DFT results

AFQMC on cohesion (with the RPA's size correction) gives strontium peroxide (SrO2) (space group #71) a cohesive energy by AFQMC of 4.48 eV per atom and a share of the cohesive energy that comes from correlation of 46 %.
AFQMC on cohesion (with the RPA's size correction) gives BrF5 (space group Cmc21) a cohesive energy by AFQMC of 1.77 eV per atom and a share of the cohesive energy that comes from correlation of 104 %.
AFQMC on cohesion (with the RPA's size correction) gives rutile germanium oxide (space group #136) a cohesive energy by AFQMC of 5.07 eV per atom and a share of the cohesive energy that comes from correlation of 44 %. In experiments on GeO2 (P42/mnm), the cohesive energy is 4.9919 eV per atom (tetragonal, 0 K).
AFQMC on cohesion (with the RPA's size correction) predicts that LiBe2AlO4 (space group R3m) has a cohesive energy by AFQMC of 5.93 eV per atom and a share of the cohesive energy that comes from correlation of 27 %.
AFQMC on cohesion (with the RPA's size correction) gives Cu2GaBS4 (space group #121) a cohesive energy by AFQMC of 4.13 eV per atom and a share of the cohesive energy that comes from correlation of 45 %.
AFQMC on cohesion (with the RPA's size correction) predicts that Ag2ZnSnS4 (space group I-42m) has a cohesive energy by AFQMC of 3.32 eV per atom and a share of the cohesive energy that comes from correlation of 46 %.
AFQMC on cohesion (with the RPA's size correction) gives phosphorus oxynitride (PON) (space group #24) a cohesive energy by AFQMC of 4.94 eV per atom and a share of the cohesive energy that comes from correlation of 46 %.
AFQMC on cohesion (with the RPA's size correction) gives GeBO2 (space group #5) a cohesive energy by AFQMC of 5.67 eV per atom and a share of the cohesive energy that comes from correlation of 31 %.
AFQMC on cohesion (with the RPA's size correction) gives yttrium zirconate (Y2Zr2O7) (space group #2) a cohesive energy by AFQMC of 7.45 eV per atom and a share of the cohesive energy that comes from correlation of 30 %.
AFQMC on cohesion (with the RPA's size correction) predicts that AlGeO3 (space group #162) has a cohesive energy by AFQMC of 5.69 eV per atom and a share of the cohesive energy that comes from correlation of 35 %.
AFQMC on cohesion (with the RPA's size correction) predicts that Zn2OS (space group #122) has a cohesive energy by AFQMC of 3.42 eV per atom and a share of the cohesive energy that comes from correlation of 40 %.
AFQMC on cohesion (with the RPA's size correction) predicts that MgAl2Se4 (space group #166) has a cohesive energy by AFQMC of 3.94 eV per atom and a share of the cohesive energy that comes from correlation of 35 %.
AFQMC on cohesion (with the RPA's size correction) gives chalcopyrite beryllium silicon nitride a cohesive energy by AFQMC of 5.90 eV per atom and a share of the cohesive energy that comes from correlation of 33 %.
AFQMC on cohesion (with the RPA's size correction) gives CsSrI3 (space group Cmcm) a cohesive energy by AFQMC of 3.26 eV per atom and a share of the cohesive energy that comes from correlation of 26 %.
AFQMC on cohesion (with the RPA's size correction) gives Mg2PN3 (space group #36) a cohesive energy by AFQMC of 4.65 eV per atom and a share of the cohesive energy that comes from correlation of 43 %.
AFQMC on cohesion (with the RPA's size correction) predicts that RuB4 (space group P42/nmc) has a cohesive energy by AFQMC of 6.18 eV per atom and a share of the cohesive energy that comes from correlation of 49 %.